With HSE06 hybrid DFT, we obtain for platinum interstitial migration in theta-Al$_{2}$O$_{3}$ (path: the lowest for long-range travel along one line, charge 0) (remark: not checked against measurements) a lowest principal component of the activation elastic dipole tensor, transition state minus the orientation average of the ground state (positive if the crystal expands) of -2.0 eV, an intermediate principal value of the saddle-point elastic dipole tensor relative to the orientation-averaged ground state (positive = expansive) of 0.2 eV and a largest principal value of the saddle-point elastic dipole tensor relative to the orientationally averaged ground-state dipole tensor (positive for lattice expansion) of 9.1 eV.
With DFT (PBEsol), we obtain for diffusion of the Sb$_{Si}$-V$_{Si}$ complex in beta-SiC (path: the lowest for long-range travel, charge 0) (remark: not checked against measurements) a lowest principal component of the activation elastic dipole tensor, transition state minus the orientation average of the ground state (positive if the crystal expands) of -0.5 eV, an intermediate principal value of the saddle-point elastic dipole tensor relative to the orientation-averaged ground state (positive = expansive) of 16.8 eV and a largest principal value of the saddle-point elastic dipole tensor relative to the orientationally averaged ground-state dipole tensor (positive for lattice expansion) of 27.1 eV.
With HSE06 hybrid DFT, we obtain for gold interstitial migration in cassiterite (SnO$_{2}$) (path: the lowest for long-range travel along one line, charge +3) (remark: not checked against measurements) a lowest principal component of the activation elastic dipole tensor, transition state minus the orientation average of the ground state (positive if the crystal expands) of -3.1 eV, an intermediate principal value of the saddle-point elastic dipole tensor relative to the orientation-averaged ground state (positive = expansive) of 1.1 eV and a largest principal value of the saddle-point elastic dipole tensor relative to the orientationally averaged ground-state dipole tensor (positive for lattice expansion) of 1.1 eV.
With r2SCAN meta-GGA, we obtain for silver interstitial migration in alpha-quartz GeO$_{2}$ (P3$_{1}$21) (path: the lowest for long-range travel along one line, charge +1) (remark: not checked against measurements) a lowest principal component of the activation elastic dipole tensor, transition state minus the orientation average of the ground state (positive if the crystal expands) of -3.4 eV, an intermediate principal value of the saddle-point elastic dipole tensor relative to the orientation-averaged ground state (positive = expansive) of 0.8 eV and a largest principal value of the saddle-point elastic dipole tensor relative to the orientationally averaged ground-state dipole tensor (positive for lattice expansion) of 4.8 eV.